Simulation summary

Formula; System; Theory; Remark; Result
the reaction MoCl4* → MoCl3* + Cl* on Mo(110) precovered with 5.3 H per nm²; 1.12 nm² cell; harmonic transition-state theory on r2SCAN+rVV10//rev-vdW-DF2; "the same calculation in rev-vdW-DF2 missed its lab check on clean surfaces' barriers; it may split as it lands; the barrier may be too low, as DFT didn't follow the whole path; may be too fast, as any rise to the separated fragments isn't counted"; "200 °C forward rate constant, log10(k/s⁻¹) 9.3; 300 °C forward rate constant, log10(k/s⁻¹) 9.8; 400 °C forward rate constant, log10(k/s⁻¹) 10.2"
CH3CH(CH3)CH3* ⟶ CH3C(CH3)CH3* + H* dissociation on the mixed Ru/Si-terminated (110) facet of RuSi (CsCl type); -; harmonic transition-state theory on optB88-vdW//rev-vdW-DF2; the same calculation in rev-vdW-DF2 missed its lab check on barriers; "200 °C forward rate constant, log10(k/s⁻¹) -1.5; 300 °C forward rate constant, log10(k/s⁻¹) 0.9; 400 °C forward rate constant, log10(k/s⁻¹) 2.6; log₁₀(k_−1/s⁻¹), reverse step, per site with θ = 1 for each reacting adsorbate, T = 300 °C 6.0; log10 of the reactive sticking probability at 300 °C -9.8"
dissociation of adsorbed SiH2Cl2 into SiH2Cl* and Cl* on Si-terminated C54 TiSi2(111); -; harmonic transition-state theory on RPBE//rev-vdW-DF2; "only an estimate, as no saddle converged; the reactant is unbound in this method, so this means little"; "200 °C forward rate constant, log10(k/s⁻¹) 11.2; 300 °C forward rate constant, log10(k/s⁻¹) 11.4; 400 °C forward rate constant, log10(k/s⁻¹) 11.6"
the reaction RuCl2(CO)2* → RuCl(CO)2* + Cl* on Al-terminated RuAl(100); -; harmonic transition-state theory on RPBE//rev-vdW-DF2; the barrier may be too low, as DFT didn't follow the whole path; "200 °C forward rate constant, log10(k/s⁻¹) 13.0; 300 °C forward rate constant, log10(k/s⁻¹) 13.1; 400 °C forward rate constant, log10(k/s⁻¹) 13.1; log₁₀(k_−1/s⁻¹), reverse step, per site with θ = 1 for each reacting adsorbate, T = 300 °C 1.5"
the reaction CHCHCHCC* → CCHCHCC* + H* on Ru(10-11); -; harmonic transition-state theory on r2SCAN+rVV10//rev-vdW-DF2; the same calculation in rev-vdW-DF2 missed its lab check on barriers; "200 °C forward rate constant, log10(k/s⁻¹) 10.6; 300 °C forward rate constant, log10(k/s⁻¹) 11.1; 400 °C forward rate constant, log10(k/s⁻¹) 11.5; log₁₀(k_−1/s⁻¹), reverse step, per site with θ = 1 for each reacting adsorbate, T = 300 °C 6.9"
decomposition of adsorbed C2H5 to adsorbed CH3 and adsorbed CH2 on the Ir(211) surface; -; harmonic transition-state theory on RPBE//rev-vdW-DF2; -; "200 °C forward rate constant, log10(k/s⁻¹) 2.1; 300 °C forward rate constant, log10(k/s⁻¹) 4.0; 400 °C forward rate constant, log10(k/s⁻¹) 5.4; log₁₀(k_−1/s⁻¹), reverse step, per site with θ = 1 for each reacting adsorbate, T = 300 °C -0.4"
formation of Rh(acac)* and CH3C(O)CHC(CH2)O* from the adsorbed acetylacetonato complex Rh(CH3C(O)CHC(CH2)O)(acac) on Rh(211); acac: acetylacetonate; harmonic transition-state theory on optB88-vdW//rev-vdW-DF2; the same calculation in rev-vdW-DF2 missed its lab check on barriers; "200 °C forward rate constant, log10(k/s⁻¹) 2.7; 300 °C forward rate constant, log10(k/s⁻¹) 4.3; 400 °C forward rate constant, log10(k/s⁻¹) 5.5; log₁₀(k_−1/s⁻¹), reverse step, per site with θ = 1 for each reacting adsorbate, T = 300 °C 3.4"
reaction Ta(N(CH3)2)2(NH3)* → Ta(N(CH3)2)2(NH2)* + H* on N-terminated ε-TaN(10-11); -; harmonic transition-state theory on r2SCAN+rVV10//rev-vdW-DF2; the same calculation in rev-vdW-DF2 missed its lab check on barriers; "200 °C forward rate constant, log10(k/s⁻¹) 6.9; 300 °C forward rate constant, log10(k/s⁻¹) 7.9; 400 °C forward rate constant, log10(k/s⁻¹) 8.6; log₁₀(k_−1/s⁻¹), reverse step, per site with θ = 1 for each reacting adsorbate, T = 300 °C -4.6"
the reaction CH2C(N)NH2* → CH2C(N)NH* + H* on Ni/Si-terminated NiSi(111); -; harmonic transition-state theory on optB88-vdW//rev-vdW-DF2; "the same calculation in rev-vdW-DF2 missed its lab check on barriers; the surface itself rearranges"; "200 °C forward rate constant, log10(k/s⁻¹) 1.7; 300 °C forward rate constant, log10(k/s⁻¹) 3.5; 400 °C forward rate constant, log10(k/s⁻¹) 4.8; log₁₀(k_−1/s⁻¹), reverse step, per site with θ = 1 for each reacting adsorbate, T = 300 °C -0.2"
reaction MoH2(cyclo[CCHCHCHCH])(Cp)* → MoH2(Cp)* + cyclo[CCHCHCHCH]* on Si-terminated Mo3Si(110); -; harmonic transition-state theory on rev-vdW-DF2; this method missed its lab check on barriers; "200 °C forward rate constant, log10(k/s⁻¹) 5.3; 300 °C forward rate constant, log10(k/s⁻¹) 6.7; 400 °C forward rate constant, log10(k/s⁻¹) 7.8; log₁₀(k_−1/s⁻¹), reverse step, per site with θ = 1 for each reacting adsorbate, T = 300 °C 5.3"
the reaction WOCl4* → WCl4* + O* on Si-terminated tetragonal WSi2(112); -; harmonic transition-state theory on RPBE//rev-vdW-DF2; "the surface itself rearranges; a lower path, on which other bonds change too, may exist; a reactant or product has no intact minimum"; "200 °C forward rate constant, log10(k/s⁻¹) -0.3; 300 °C forward rate constant, log10(k/s⁻¹) 2.0; 400 °C forward rate constant, log10(k/s⁻¹) 3.6; log10 of the reactive sticking probability at 300 °C -8.8"
the reaction CH3NHCH* → CH3NHC* + H* on Al/Co-terminated CoAl(110); -; harmonic transition-state theory on optB88-vdW//rev-vdW-DF2; "the same calculation in rev-vdW-DF2 missed its lab check on barriers; the saddle is mainly another motion than the bond's breaking"; "200 °C forward rate constant, log10(k/s⁻¹) 10.7; 300 °C forward rate constant, log10(k/s⁻¹) 11.2; 400 °C forward rate constant, log10(k/s⁻¹) 11.6; log₁₀(k_−1/s⁻¹), reverse step, per site with θ = 1 for each reacting adsorbate, T = 300 °C 0.3"
CCHCHCHC* → CHCHC* + CHC* reaction on aluminum-terminated γ-TiAl(110); -; harmonic transition-state theory on optB88-vdW//rev-vdW-DF2; "the same calculation in rev-vdW-DF2 missed its lab check on barriers; a much lower path may exist"; "200 °C forward rate constant, log10(k/s⁻¹) -2.6; 300 °C forward rate constant, log10(k/s⁻¹) 0.0; 400 °C forward rate constant, log10(k/s⁻¹) 1.8; log₁₀(k_−1/s⁻¹), reverse step, per site with θ = 1 for each reacting adsorbate, T = 300 °C 4.1"
surface reaction SiHCl2_ads → SiHCl_ads + Cl_ads on single-crystal Ni(111); -; harmonic transition-state theory on r2SCAN+rVV10//rev-vdW-DF2; the same calculation in rev-vdW-DF2 missed its lab check on barriers; "200 °C forward rate constant, log10(k/s⁻¹) 12.1; 300 °C forward rate constant, log10(k/s⁻¹) 12.1; 400 °C forward rate constant, log10(k/s⁻¹) 12.2; log₁₀(k_−1/s⁻¹), reverse step, per site with θ = 1 for each reacting adsorbate, T = 300 °C 7.0"
the reaction Al(CH3)I2* → AlI2* + CH3* on Al-terminated Al3Ta(110); -; harmonic transition-state theory on optB88-vdW//rev-vdW-DF2; "the same calculation in rev-vdW-DF2 missed its lab check on barriers; the saddle has no imaginary mode on a rigid slab"; "200 °C forward rate constant, log10(k/s⁻¹) 5.2; 300 °C forward rate constant, log10(k/s⁻¹) 6.5; 400 °C forward rate constant, log10(k/s⁻¹) 7.4; log₁₀(k_−1/s⁻¹), reverse step, per site with θ = 1 for each reacting adsorbate, T = 300 °C 9.8; log10 of the reactive sticking probability at 300 °C 0.0"
reaction of adsorbed TaCl5 with adsorbed Si to form adsorbed TaCl4 and adsorbed SiCl on the Si-terminated (10-12) facet of TaSi2; -; harmonic transition-state theory on rev-vdW-DF2; "this method missed its lab check on barriers; the barrier may be far too high, as the path may not begin at the reactant's lowest pose"; "log10 of the forward reaction rate per site in s⁻¹ at unit coverages and 200 °C 3.2; log10 of the forward reaction rate per site in s⁻¹ at unit coverages and 300 °C 5.0; log10 of the forward reaction rate per site in s⁻¹ at unit coverages and 400 °C 6.3; log₁₀(k_−1/s⁻¹), reverse step, per site with θ = 1 for each reacting adsorbate, T = 300 °C 1.1"
Al(C2H5)2* + IrCl(CO)3* → Al(C2H5)2Cl* + Ir(CO)3* step on the (110) surface of IrAl with mixed Al/Ir termination; -; harmonic transition-state theory on RPBE//rev-vdW-DF2; only an estimate, as no saddle converged; "log10 of the forward reaction rate per site in s⁻¹ at unit coverages and 200 °C 13.0; log10 of the forward reaction rate per site in s⁻¹ at unit coverages and 300 °C 13.1; log10 of the forward reaction rate per site in s⁻¹ at unit coverages and 400 °C 13.1; log₁₀(k_−1/s⁻¹), reverse step, per site with θ = 1 for each reacting adsorbate, T = 300 °C 3.8"
the reaction Hf(N(CH3)2)2(NH2)* → Hf(N(CH3)2)(NH2)* + N(CH3)2* on Hf/N-terminated HfN(100); -; harmonic transition-state theory on r2SCAN+rVV10//rev-vdW-DF2; "the same calculation in rev-vdW-DF2 missed its lab check on barriers; the program warned about an electronic state"; "200 °C forward rate constant, log10(k/s⁻¹) 3.8; 300 °C forward rate constant, log10(k/s⁻¹) 5.5; 400 °C forward rate constant, log10(k/s⁻¹) 6.6; log₁₀(k_−1/s⁻¹), reverse step, per site with θ = 1 for each reacting adsorbate, T = 300 °C 5.0"
bond scission in cyclo[CH(SiCl2)CHCHCHCH]* giving (Cp)* and SiCl2* on the Si-terminated (210) facet of TiSi (cell edges b < c < a); -; harmonic transition-state theory on r2SCAN+rVV10//rev-vdW-DF2; "the same calculation in rev-vdW-DF2 missed its lab check on barriers; the saddle has no imaginary mode on a rigid slab; the saddle is mainly another motion than the bond's breaking"; "200 °C forward rate constant, log10(k/s⁻¹) 7.6; 300 °C forward rate constant, log10(k/s⁻¹) 8.3; 400 °C forward rate constant, log10(k/s⁻¹) 8.8; log₁₀(k_−1/s⁻¹), reverse step, per site with θ = 1 for each reacting adsorbate, T = 300 °C 6.9"
decomposition of adsorbed C2H5 to adsorbed CH3 and adsorbed CH2 on the Pt(111) surface; -; harmonic transition-state theory on RPBE//rev-vdW-DF2; -; "200 °C forward rate constant, log10(k/s⁻¹) -5.7; 300 °C forward rate constant, log10(k/s⁻¹) -2.4; 400 °C forward rate constant, log10(k/s⁻¹) -0.1; log₁₀(k_−1/s⁻¹), reverse step, per site with θ = 1 for each reacting adsorbate, T = 300 °C 0.0"
the reaction Mo(NH3)Br2* → Mo(HBr)(NH2)Br* on Mo/N-terminated β-Mo2N(001); -; harmonic transition-state theory on r2SCAN+rVV10//rev-vdW-DF2; the same calculation in rev-vdW-DF2 missed its lab check on barriers; "200 °C forward rate constant, log10(k/s⁻¹) -6.3; 300 °C forward rate constant, log10(k/s⁻¹) -3.0; 400 °C forward rate constant, log10(k/s⁻¹) -0.6; lg(k_rev/s⁻¹) at 300 °C 9.7"
the reaction Al(CH3)I2* → AlI2* + CH3* on Cu(111); -; harmonic transition-state theory on rev-vdW-DF2; this method missed its lab check on barriers; "200 °C forward rate constant, log10(k/s⁻¹) -1.1; 300 °C forward rate constant, log10(k/s⁻¹) 1.2; 400 °C forward rate constant, log10(k/s⁻¹) 2.8; log₁₀(k_−1/s⁻¹), reverse step, per site with θ = 1 for each reacting adsorbate, T = 300 °C 10.5; log10 of the reactive sticking probability at 300 °C 0.0"
surface reaction CH3CC_ads → CH2CC_ads + H_ads on single-crystal W(110); -; harmonic transition-state theory on rev-vdW-DF2; this method missed its lab check on barriers; "200 °C forward rate constant, log10(k/s⁻¹) 6.6; 300 °C forward rate constant, log10(k/s⁻¹) 7.7; 400 °C forward rate constant, log10(k/s⁻¹) 8.5; log₁₀(k_−1/s⁻¹), reverse step, per site with θ = 1 for each reacting adsorbate, T = 300 °C 7.9"
the reaction Ni(CH3CH(CH2)CH3)Cl* + H* → NiCl* + CH3CH(CH3)CH3* on Al/Ni-terminated NiAl(110); -; harmonic transition-state theory on rev-vdW-DF2; this method missed its lab check on barriers; "log10 of the forward reaction rate per site in s⁻¹ at unit coverages and 200 °C 8.6; log10 of the forward reaction rate per site in s⁻¹ at unit coverages and 300 °C 9.4; log10 of the forward reaction rate per site in s⁻¹ at unit coverages and 400 °C 9.9; log₁₀(k_−1/s⁻¹), reverse step, per site with θ = 1 for each reacting adsorbate, T = 300 °C 7.4"
reaction HCl* → Cl* + H* on Si-terminated CoSi2(111) precovered with 5.4 SiCl per nm²; 1.12 nm² cell; harmonic transition-state theory on optB88-vdW//rev-vdW-DF2; the same calculation in rev-vdW-DF2 missed its lab check on clean surfaces' barriers; "200 °C forward rate constant, log10(k/s⁻¹) 9.9; 300 °C forward rate constant, log10(k/s⁻¹) 10.3; 400 °C forward rate constant, log10(k/s⁻¹) 10.6; log₁₀(k_−1/s⁻¹), reverse step, per site with θ = 1 for each reacting adsorbate, T = 300 °C 7.0; common logarithm of the reaction probability per surface collision from the gas phase at 300 °C, layer blocking not included -1.0"
reaction Ti(CH3CH(CH3)O)2* → Ti(CH3CH(CH3)O)(CH3C(CH3)O)* + H* on N/Ti-terminated TiN(100); -; harmonic transition-state theory on rev-vdW-DF2; "this method missed its lab check on barriers; the barrier may be too low, as DFT didn't follow the whole path"; "200 °C forward rate constant, log10(k/s⁻¹) 2.2; 300 °C forward rate constant, log10(k/s⁻¹) 4.1; 400 °C forward rate constant, log10(k/s⁻¹) 5.4"
reaction CHOH(a) → COH(a) + H(a) on PtSi(011), Si termination, b < a < c axis convention; -; harmonic transition-state theory on r2SCAN+rVV10//rev-vdW-DF2; the same calculation in rev-vdW-DF2 missed its lab check on barriers; "200 °C forward rate constant, log10(k/s⁻¹) -2.6; 300 °C forward rate constant, log10(k/s⁻¹) 0.1; 400 °C forward rate constant, log10(k/s⁻¹) 2.0"
Ti(CH3)Br3* dissociation to TiBr3* + CH3* on Al3Ti(110)-Al; -; harmonic transition-state theory on optB88-vdW//rev-vdW-DF2; "the same calculation in rev-vdW-DF2 missed its lab check on barriers; a stray imaginary mode, so a lower structure may lie near; no saddle was found on the path"; "200 °C forward rate constant, log10(k/s⁻¹) 9.3; 300 °C forward rate constant, log10(k/s⁻¹) 10.4; 400 °C forward rate constant, log10(k/s⁻¹) 11.1"
the reaction AlH2(acac)* → AlH2* + acac* on Al-terminated θ-CuAl2(001); acac: acetylacetonate; harmonic transition-state theory on RPBE//rev-vdW-DF2; "the surface itself rearranges; DFT didn't follow the whole path"; "200 °C forward rate constant, log10(k/s⁻¹) 4.6; 300 °C forward rate constant, log10(k/s⁻¹) 6.1; 400 °C forward rate constant, log10(k/s⁻¹) 7.2; log₁₀(k_−1/s⁻¹), reverse step, per site with θ = 1 for each reacting adsorbate, T = 300 °C 6.6"
elementary step CH3CH2CHC* → CH3CHCHC* + H* at the Al/Rh-terminated (110) surface of RhAl; -; harmonic transition-state theory on RPBE//rev-vdW-DF2; -; "200 °C forward rate constant, log10(k/s⁻¹) 3.5; 300 °C forward rate constant, log10(k/s⁻¹) 5.0; 400 °C forward rate constant, log10(k/s⁻¹) 6.2; log₁₀(k_−1/s⁻¹), reverse step, per site with θ = 1 for each reacting adsorbate, T = 300 °C 8.8"